Simulation summary

Compound, Space group, System, Theory, Remark, Result
GaPtSc, "Pnma, #62", "r2SCAN-relaxed structure, b < a < c", PBEsol + Boltzmann transport with a constant mean free path, the same calculation in r2SCAN missed its lab check; a component's sign depends on the scattering that is assumed; so anisotropic that a polycrystal's value can lie far from the mean, "ordinary Hall coefficient R0 at 295 K in a weak field parallel to a (negative for electron-like carriers) 3.20 ×10⁻¹⁰ m³/C; ordinary RH at 295 K (H ∥ b, low-field limit, negative if electron-like) -0.164 ×10⁻¹⁰ m³/C; ordinary part of the weak-field Hall coefficient at 295 K for H//c (RH < 0 if electron-like) -0.782 ×10⁻¹⁰ m³/C; 295 K ordinary Hall coeff. (low field, avg. over directions, − for electrons, + for holes) 0.753 ×10⁻¹⁰ m³/C"
Au7Ge2K4, "R-3m, #166", at the r2SCAN equilibrium geometry, r2SCAN + Boltzmann transport with a constant relaxation time, this method missed its lab check on Hall coefficients for a constant mean free path, "ordinary Hall coefficient R0 at 295 K in a weak field parallel to a (negative for electron-like carriers) -3.00 ×10⁻¹⁰ m³/C; ordinary part of the weak-field Hall coefficient at 295 K for H//c (RH < 0 if electron-like) -24.0 ×10⁻¹⁰ m³/C; 295 K ordinary Hall coeff. (low field, avg. over directions, − for electrons, + for holes) -10.0 ×10⁻¹⁰ m³/C"
Ru2Si2Y, "I4/mmm, #139", at the r2SCAN equilibrium geometry, r2SCAN + Boltzmann transport with a constant relaxation time, this method missed its lab check on Hall coefficients for a constant mean free path, "ordinary Hall coefficient R0 at 295 K in a weak field parallel to a (negative for electron-like carriers) 2.51 ×10⁻¹⁰ m³/C; ordinary part of the weak-field Hall coefficient at 295 K for H//c (RH < 0 if electron-like) 1.37 ×10⁻¹⁰ m³/C; 295 K ordinary Hall coeff. (low field, avg. over directions, − for electrons, + for holes) 2.13 ×10⁻¹⁰ m³/C"
CdZr, "P4/nmm, #129", at the r2SCAN equilibrium geometry, r2SCAN + spin-orbit coupling + Boltzmann transport with a constant mean free path, the same calculation in r2SCAN missed its lab check; a component's sign depends on the scattering that is assumed, "ordinary Hall coefficient R0 at 295 K in a weak field parallel to a (negative for electron-like carriers) 4.03 ×10⁻¹⁰ m³/C; ordinary part of the weak-field Hall coefficient at 295 K for H//c (RH < 0 if electron-like) -0.189 ×10⁻¹⁰ m³/C; 295 K ordinary Hall coeff. (low field, avg. over directions, − for electrons, + for holes) 2.63 ×10⁻¹⁰ m³/C"
CuSe, Cmcm, "r2SCAN structure, axes a < b < c", PBEsol + Boltzmann transport with a constant mean free path, the same calculation in r2SCAN missed its lab check; a component's sign depends on the scattering that is assumed; so anisotropic that a polycrystal's value can lie far from the mean, "ordinary Hall coefficient R0 at 295 K in a weak field parallel to a (negative for electron-like carriers) 0.854 ×10⁻¹⁰ m³/C; ordinary RH at 295 K (H ∥ b, low-field limit, negative if electron-like) 8.65 ×10⁻¹⁰ m³/C; ordinary part of the weak-field Hall coefficient at 295 K for H//c (RH < 0 if electron-like) 7.64 ×10⁻¹⁰ m³/C; 295 K ordinary Hall coeff. (low field, avg. over directions, − for electrons, + for holes) 5.71 ×10⁻¹⁰ m³/C"
Y3Ge4, Cmcm, "r2SCAN structure, axes a < b < c", r2SCAN + spin-orbit coupling + Boltzmann transport with a constant mean free path, the same calculation in r2SCAN missed its lab check, "ordinary Hall coefficient R0 at 295 K in a weak field parallel to a (negative for electron-like carriers) 2.07 ×10⁻¹⁰ m³/C; ordinary RH at 295 K (H ∥ b, low-field limit, negative if electron-like) 11.8 ×10⁻¹⁰ m³/C; ordinary part of the weak-field Hall coefficient at 295 K for H//c (RH < 0 if electron-like) 6.82 ×10⁻¹⁰ m³/C; 295 K ordinary Hall coeff. (low field, avg. over directions, − for electrons, + for holes) 6.89 ×10⁻¹⁰ m³/C"
Hf2PdH2, I4/mmm, r2SCAN structure, PBEsol + Boltzmann transport with a constant mean free path, the same calculation in r2SCAN missed its lab check; a component's sign depends on the scattering that is assumed, "ordinary Hall coefficient R0 at 295 K in a weak field parallel to a (negative for electron-like carriers) -1.17 ×10⁻¹⁰ m³/C; ordinary part of the weak-field Hall coefficient at 295 K for H//c (RH < 0 if electron-like) -0.403 ×10⁻¹⁰ m³/C; 295 K ordinary Hall coeff. (low field, avg. over directions, − for electrons, + for holes) -0.912 ×10⁻¹⁰ m³/C"
IrTa, "Pmma, #51", "relaxed using the r2SCAN functional, b the shortest axis and a the longest", r2SCAN + Boltzmann transport with a constant mean free path, "this method missed its lab check; a component's sign depends on the scattering that is assumed; the bands' parts of the mean Hall coefficient nearly cancel, so unequal scattering could change even its sign", "ordinary Hall coefficient R0 at 295 K in a weak field parallel to a (negative for electron-like carriers) -0.310 ×10⁻¹⁰ m³/C; ordinary RH at 295 K (H ∥ b, low-field limit, negative if electron-like) 0.600 ×10⁻¹⁰ m³/C; ordinary part of the weak-field Hall coefficient at 295 K for H//c (RH < 0 if electron-like) 0.876 ×10⁻¹⁰ m³/C; 295 K ordinary Hall coeff. (low field, avg. over directions, − for electrons, + for holes) 0.389 ×10⁻¹⁰ m³/C"
LaLiSn2, "Cmcm, #63", "relaxed using the r2SCAN functional, c the shortest axis and b the longest", LAK + Boltzmann transport with a constant relaxation time, the same calculation in r2SCAN missed its lab check on Hall coefficients for a constant mean free path; so anisotropic that a polycrystal's value can lie far from the mean, "ordinary Hall coefficient R0 at 295 K in a weak field parallel to a (negative for electron-like carriers) -20.9 ×10⁻¹⁰ m³/C; ordinary RH at 295 K (H ∥ b, low-field limit, negative if electron-like) 3.23 ×10⁻¹⁰ m³/C; ordinary part of the weak-field Hall coefficient at 295 K for H//c (RH < 0 if electron-like) -17.1 ×10⁻¹⁰ m³/C; 295 K ordinary Hall coeff. (low field, avg. over directions, − for electrons, + for holes) -11.6 ×10⁻¹⁰ m³/C"
AuCa, "Cmcm, #63", "structure optimized with r2SCAN, axes chosen so that b > c > a", r2SCAN + Boltzmann transport with a constant mean free path, this method missed its lab check; a component's sign depends on the scattering that is assumed, "ordinary Hall coefficient R0 at 295 K in a weak field parallel to a (negative for electron-like carriers) -0.402 ×10⁻¹⁰ m³/C; ordinary RH at 295 K (H ∥ b, low-field limit, negative if electron-like) 0.319 ×10⁻¹⁰ m³/C; ordinary part of the weak-field Hall coefficient at 295 K for H//c (RH < 0 if electron-like) -1.59 ×10⁻¹⁰ m³/C; 295 K ordinary Hall coeff. (low field, avg. over directions, − for electrons, + for holes) -0.556 ×10⁻¹⁰ m³/C"
L12 AuCu3, -, at the r2SCAN equilibrium geometry, r2SCAN + spin-orbit coupling + Boltzmann transport with a constant mean free path, the same calculation in r2SCAN missed its lab check; the mean Hall coefficient's sign depends on the scattering that is assumed, ordinary low-field Hall coefficient RH at 295 K (negative for electrons) -0.090 ×10⁻¹⁰ m³/C
YHg, Pm-3m, r2SCAN structure, r2SCAN + spin-orbit coupling + Boltzmann transport with a constant relaxation time, the same calculation in r2SCAN missed its lab check on Hall coefficients for a constant mean free path; the mean Hall coefficient's sign depends on the scattering that is assumed, ordinary low-field Hall coefficient RH at 295 K (negative for electrons) -1.65 ×10⁻¹⁰ m³/C
CaGe2Pt, "Immm, #71", "r2SCAN-relaxed structure, a < b < c", PBEsol + Boltzmann transport with a constant mean free path, the same calculation in r2SCAN missed its lab check; a component's sign depends on the scattering that is assumed; so anisotropic that a polycrystal's value can lie far from the mean, "ordinary Hall coefficient R0 at 295 K in a weak field parallel to a (negative for electron-like carriers) -3.27 ×10⁻¹⁰ m³/C; ordinary RH at 295 K (H ∥ b, low-field limit, negative if electron-like) 2.22 ×10⁻¹⁰ m³/C; ordinary part of the weak-field Hall coefficient at 295 K for H//c (RH < 0 if electron-like) -0.986 ×10⁻¹⁰ m³/C; 295 K ordinary Hall coeff. (low field, avg. over directions, − for electrons, + for holes) -0.678 ×10⁻¹⁰ m³/C"
LaRh3Si2, Imma, "r2SCAN structure, axes c < a < b", PBEsol + Boltzmann transport with a constant mean free path, the same calculation in r2SCAN missed its lab check; so anisotropic that a polycrystal's value can lie far from the mean, "ordinary Hall coefficient R0 at 295 K in a weak field parallel to a (negative for electron-like carriers) 7.95 ×10⁻¹⁰ m³/C; ordinary RH at 295 K (H ∥ b, low-field limit, negative if electron-like) 27.8 ×10⁻¹⁰ m³/C; ordinary part of the weak-field Hall coefficient at 295 K for H//c (RH < 0 if electron-like) 25.1 ×10⁻¹⁰ m³/C; 295 K ordinary Hall coeff. (low field, avg. over directions, − for electrons, + for holes) 20.3 ×10⁻¹⁰ m³/C"
BaTl4, "C2/m, #12", "relaxed using the r2SCAN functional, b the shortest axis and a the longest", HSE06 + Boltzmann transport with a constant mean free path, the same calculation in r2SCAN missed its lab check, "295 K ordinary Hall coeff. (low field, avg. over directions, − for electrons, + for holes) 5.59 ×10⁻¹⁰ m³/C"
GeLiZn, "P-6m2, #187", at the r2SCAN equilibrium geometry, HSE06 + Boltzmann transport with a constant mean free path, the same calculation in r2SCAN missed its lab check; so anisotropic that a polycrystal's value can lie far from the mean, "ordinary Hall coefficient R0 at 295 K in a weak field parallel to a (negative for electron-like carriers) 10.6 ×10⁻¹⁰ m³/C; ordinary part of the weak-field Hall coefficient at 295 K for H//c (RH < 0 if electron-like) 4.85 ×10⁻¹⁰ m³/C; 295 K ordinary Hall coeff. (low field, avg. over directions, − for electrons, + for holes) 8.67 ×10⁻¹⁰ m³/C"